First-principles data

NaV$_2$O$_5$ in Pmn2$_1$, #31 was studied in r2SCAN+U, where its shear modulus μ equals 37.4 GPa, its E equals 92.1 GPa, its Poisson's ratio σ equals 0.23, its ρ$_{calc}$ equals 3.48 g cm⁻³, its bulk modulus of elasticity equals 37.0 GPa and its elastic anisotropy index Aᵁ equals 2.8. Experiment gives it a density of 3.47 g/cm³ (α', X-ray density from lattice constants).

Ba$_6$PdPtIn in P312, #149 was studied in r2SCAN, where its mean Bader charge on barium atoms equals 0.98 e, its mean Bader charge on palladium atoms equals -1.78 e, its mean Bader charge on platinum atoms equals -1.95 e and its mean Bader charge on indium atoms equals -2.15 e.

Within r2SCAN, Y$_2$SnGe in P2$_1$/m, #11 is found to have a volume-specific absorption cross-section σ$_{abs}$/V of a small sphere in H₂O (400–700 nm) of 12 μm²/μm³ and a volume-specific absorption cross-section σ$_{abs}$/V of a small sphere in H₂O (700–1350 nm) of 7.7 μm²/μm³.

Within HSE06, NaZnHP$_2$O$_7$ in P$\bar{1}$, #2 is found to have a calculated smallest direct band-gap energy E$_g$,dir of 6.91 eV and a calculated SOC-corrected band gap of 6.80 eV.